First-principles data

Within optB88-vdW on rev-vdW-DF2 geometries, an ordered monolayer of the amine C12H27N (R-NH2 → RNH2*, R = dodecyl) on pristine AlN(10-10) (3.24 molecules per nm², 1 per cell) (remark: this kind of calculation missed its lab check; such changes were mostly too negative; protons moved, so the layer isn't quite the equation's product) is found to have a change in work function on coating (the step in the vacuum level, with no band bending) of -0.37 eV. the reaction AlH(CH3)2* → AlH(CH3)* + CH3* on Al-terminated θ-CuAl2(001) precovered with 1.1 iPr-amd per nm² (1.83 nm² cell, iPr-amd: N,N'-diisopropylacetamidinate) was studied in rev-vdW-DF2 (remark: this method puts whole depositions too far uphill), where its reaction energy (each species adsorbed separately) equals -0.06 eV.